Computed values

crystal  symmetry  case  functional  remark  result  experiment
CdZn₇SeTe₇  P1  -  evGW0@r2SCAN  -  calculated widest gap near the Fermi level 2.042 eV; calculated gap between filled and empty levels 2.042 eV  -
AuCu₅Sn₄  P1  neutral missing Cu atom (next to 2 Au, 3 Cu and 5 Sn), cell size N_atoms = 30  r2SCAN+SOC  -  density of states within about 0.4 eV of the Fermi level 0.324 states/eV per atom  -
Mg₂Hg₄S₂TeSe₃  Cm  -  DFT-PBEsol  -  volume 27.6 Å³ per atom  -
HfZr2  P6/mmm  neutral Zr-on-Hf antisite, 36-atom cell  DFT-r2SCAN  -  density of states within about 0.4 eV of the Fermi level 0.824 states/eV per atom  -
Pd₅AuAs  P4/mmm  substitutional In impurity at the Pd site (11-fold site), 1 out of 20  BEEF-vdW  doubtful: it includes the strain energy of another functional's geometry  substitution energy -0.08 eV  -
MgSc₃Fe₂  P4/mmm  -  DFT-HSE06  -  calculated band gap 0.00 eV  -
Co7Ga3  C2/m  (110) surface, 7.6 Å film  DFT-r2SCAN  -  magnetic moment 1.17 μB per atom  -
ZrMnZn₂Cu₂  Imm2  -  HSEsol  -  calculated band gap 0.00 eV  -
Ca₃SiO  Imma  substitutional Br impurity at the Si site, 1 out of 6  DFT-r2SCAN  -  lattice constant a 6.668 Å; lattice constant b 9.408 Å; lattice constant c 6.799 Å; change in volume per atom 2.805 %  -
RhPt3  P4/mmm  (110) surface, 3.9 Å film  DFT-r2SCAN  -  work function 5.72 eV  -
In₄Ga₄Se₇Te  Pm  substitutional Pb impurity at the In site (site 1 of 4), 1 out of 8  GAM  doubtful  net spin moment of the cell 0.185 μB; largest spin moment on one atom 0.030 μB  -
cubic barium zirconate  Pm3̄m  -  DFT-HSE06  -  calculated widest gap near the Fermi level 4.567 eV; calculated gap between filled and empty levels 4.567 eV  band gap = 5.3 eV (cubic perovskite)